DD-r2SCANH predicts that Ag2SnCdCl6 (R3) has a theoretical energy band gap of 4.64 eV. GGA-PBEsol gives Pb2Ge3 (R3m) a DOS within ~0.2 eV of EF of 0.176 states/eV per atom, a Hill shear modulus of 20.92 GPa, a Hill-averaged Young's modulus of 54.24 GPa, an elastic tensor component C11 of 74.62 GPa, an elastic tensor component C12 of 27.11 GPa and an elastic tensor component C13 of 29.35 GPa. r²SCAN predicts that Li2TaBiO6 (R3) has a softest optical mode frequency at q = 0 (negative if unstable) of 162.7 cm^-1. GGA-PBEsol predicts that CeAgO (P4/nmm) has a density of 7.787 g/cm^3, an average nearest-neighbor distance of 2.518 Å, an a of 3.892 Å, a lattice parameter c of 7.433 Å and a mean Ce-site bond distance (CN = 4) of 2.291 Å. PET-OMat-S (machine-learned potential) predicts that Co7Al (Fm-3m) (-0.75% uniaxial strain along [001]) has a strain energy per atom of 0.155 meV/atom and a uniaxial stress σ (positive in tension) of -0.660 GPa. MS0 gives NaTlFe2S4 (Cm) (remark: not the ground state; doubtful) a volume per atom of 21.5 Å³ per atom. GGA-PBEsol gives CuAg (P6/mmm) a theoretical energy band gap of 0.00 eV. GGA-PBEsol predicts that SrPdCd4 (P-6m2) has an elastic tensor component C33 of 122.6 GPa, an elastic tensor component C44 of 26.08 GPa, an unscreened plasma energy averaged over polarisation directions of 5.873 eV, a ħω_p,ab of 5.314 eV, a bare c-axis plasma frequency ωp,c of 6.856 eV and an orientationally averaged ρλ figure of merit of 12.05 10⁻¹⁶ Ω m².